First-principles data

Within MACE-MPA-0 (machine-learned potential), Ti3Pd2PtIn3 [P-62m] (remark: doubtful: the cell and its end members may not have kept one structure) is found to have an excess enthalpy over a mechanical mixture of P-62m TiPdIn and P-62m TiPtIn of 37.57 meV atom⁻¹.